Calculated properties

## Pt3WTi2 in P3m1, No. 156
EAM (force field) results
volume: 16.2 Å³/atom

## Pd2Ta3 in I4/mmm, No. 139, (100) biaxial strain, ε∥ = +3%, ε⊥ = 0
WC results
D(E) averaged from about 0.2 eV below to about 0.2 eV above EF: 0.740 states/eV per atom

## CdRb4As2 in R-3m, No. 166
PBEsol results
me*: 0.23 mₑ

## AuPt2 in Fd-3m, No. 227
PBEsol results
D(E) averaged from about 0.2 eV below to about 0.2 eV above EF: 0.541 states/eV per atom

## Zr3S5Te in P3m1
TM results
remark: doubtful: it includes the strain energy of another functional's geometry
formation energy from the elements: -1.53 eV atom⁻¹

## In2Ca3O6 in I4/mmm, No. 139
PBEsol results
hole effective mass (harmonic mean over directions): 0.924 mₑ

## Ni3Pt4Cu in P4/mmm, +3% uniaxial strain along [001]
r2SCAN results
calculated bandgap: 0.00 eV

## MoNb7 in I4/mmm, No. 139
r2SCAN results
remark: without LO-TO splitting
highest Γ-point phonon frequency: 228 cm⁻¹

## AgCrNb2 in P4/mmm, No. 123
RPA@r2SCAN results
formation energy from the elements: 0.24 eV atom⁻¹

## ordered AgAl0.5Ga0.5Se2 in I-4, No. 82
PBEsol results
B0: 61 GPa

## Bi4La2O9 in C2, No. 5
HSE06 results
calculated lowest direct band-gap energy E_dir: 2.613 eV

## Hf2Zr2RuRh3 in P1
MACE-MPA-0 (machine-learned potential) results
polycrystalline shear modulus in the Voigt-Reuss-Hill approximation: 32.30 GPa
Young's modulus (Voigt–Reuss–Hill average): 90.65 GPa
frequency of the highest optical mode at Γ in the computed cell: 222.0 cm⁻¹
total energy with respect to the Amm2 configuration with 40% unlike-atom pairs: 37.36 meV per atom
ν_VRH: 0.403
speed of sound (longitudinal, polycrystalline): 4.261 km/s